When Nb2Mo [I4/mmm] is calculated with r2SCAN meta-GGA, the magnetic moment per atom is 0.00 μB/atom.
When Mo6ReIr [Pm-3] is calculated with r2SCAN meta-GGA, the magnetic moment per atom is 0.00 μB/atom.
When Zr2Nb3Cd5 [Amm2] is calculated with r2SCAN meta-GGA, the magnetic moment per atom is 0.00 μB/atom.
When MgGa2SiN4 [I-42m] is calculated with HSE06 hybrid DFT, the magnetic moment per atom is 0.00 μB/atom.
When KSnSb [P63mc] is calculated with HSE06 hybrid DFT, the magnetic moment per atom is 0.00 μB/atom.
When LaCuO3 [Pnma] is calculated with r²SCAN+U, the magnetic moment per atom is 0.00 μB/atom.
We ran r2SCAN meta-GGA on RbGaS2 [C2/c] and found that its magnetic moment per atom is 0.00 μB/atom.
We ran r²SCAN+rVV10 on PbLuMn2Te8 [P4mm] and found that its magnetic moment per atom is 0.00 μB/atom.
When CsSnBi [Cmc21] is calculated with r2SCAN meta-GGA, the magnetic moment per atom is 0.00 μB/atom.
We ran r²SCAN+rVV10 on YAg3Pd3O8 [R-3m] and found that its magnetic moment per atom is 0.00 μB/atom.
When Sr6V5MoO18 [P-3m1] is calculated with r2SCAN meta-GGA (remark: the magnetic order is undecided), the magnetic moment per atom is 0.02 μB/atom.
We ran r2SCAN meta-GGA on CaMo3Tc3Ge6 [P6mm] (remark: the magnetic order is undecided) and found that its magnetic moment per atom is 0.17 μB/atom.
We ran r²SCAN+U on ordered Ba0.25Sr0.75MnO3 [P-3m1] and found that its magnetic moment per atom is 0.00 μB/atom.
We ran HSE06 hybrid DFT on ordered Mg0.5Hg0.5SiP2 [I-4] and found that its magnetic moment per atom is 0.00 μB/atom.
We ran r2SCAN meta-GGA on K4ZnGa12Sb4P6 [I-43m] and found that its magnetic moment per atom is 0.00 μB/atom.
We ran r²SCANh on SrWON2 [Pna21] and found that its magnetic moment per atom is 0.00 μB/atom.
We ran r2SCAN meta-GGA on Cs3YBi2 [Ibam] and found that its magnetic moment per atom is 0.00 μB/atom.
We ran r2SCAN meta-GGA on pyrochlore yttrium hafnate and found that its magnetic moment per atom is 0.00 μB/atom.
When Cs3NdSb2O6 [P-3m1] is calculated with r2SCAN meta-GGA (remark: 4f moments left out), the magnetic moment per atom is 0.00 μB/atom.
When Mg2BeSi3P6 [I-42d] is calculated with r2SCAN meta-GGA, the magnetic moment per atom is 0.00 μB/atom.
When BaAgO2 [P4/mmm] is calculated with r2SCAN meta-GGA, the magnetic moment per atom is 0.00 μB/atom.
When ordered Ge0.5Si0.5O2 [Cmmm] is calculated with r2SCAN meta-GGA, the magnetic moment per atom is 0.00 μB/atom.
We ran r2SCAN meta-GGA on MnSiB [I4mm] and found that its magnetic moment per atom is 0.00 μB/atom.
When Ni5SiO8 [F-43m] is calculated with r²SCAN+U, the magnetic moment per atom is 0.29 μB/atom.